Computed values

1. chalcopyrite CdGeAs2 (I-42d), (110) surface, 12.6 Å film: LDA VBM depth below vacuum 5.03 eV
2. Al2InP2As (No. 8): GFN1-xTB (tight binding) mean atomic volume 22.9 A^3/atom
3. η2-AlCu, neutral V_Cu center (site 3 of 3), 30-atom host supercell, Cu-rich regime: LDA (remark: doubtful: it includes the strain energy of another functional's geometry) defect formation energy 1.03 eV
4. Bi4AsTe2Se2Br (No. 8): PBE+D3(BJ) excess enthalpy over a mechanical mixture of C2/m Bi4AsTe4Br and C2/m Bi4AsSe4Br 1.515 meV per atom
5. WTe2, two-dimensional (2D) nanosheet, with +2% equibiaxial strain applied in the sheet plane: MS2 conduction band minimum below the vacuum level 3.93 eV
6. delafossite AgCrO2, (10-10) slab, 4.4 Å thick film: GGA-PBE (remark: not the ground state) specific surface energy 1.73 J/m^2
7. lautite (CuAsS), (010) slab, 5.6 Å thick film: RPBE specific surface energy 0.30 J/m^2
8. Ti2VCN2 (Immm), (010) surface, 6.2 Å film: LDA DOS within ~0.2 eV of E_F 0.430 states/eV per atom
9. MgO (Fm-3m), (001) surface, 12.5 Å film: rigid-ion Morse (force field) specific surface energy 1.11 J/m^2; vs observed: surface energy 1.2 J/m² (rock-salt, (001) face)
10. CuInS2 (No. 194), Zn_Cu center, 1-in-8 replacement: GGA-PBE lattice constant a 3.966 angstrom, cell parameter along the c axis 14.08 angstrom, average bond length at the dopant site (2 nearest neighbors) 2.153 angstrom, volumetric strain based on volume per atom 1.574 %
11. rhombohedral graphite (C) (No. 166), neutral Li_i center, in-plane strain: -0.75% biaxial, plane: (0001), cell size: 32 atoms, μ_i = μ_i(pure element): vdW-DF-cx (remark: doubtful: it includes the strain energy of another functional's geometry) defect formation energy 0.05 eV
12. CoPtSi4 (R-3m), (11-20) surface, 5.9 Å film: GGA-PBEsol work function 4.95 eV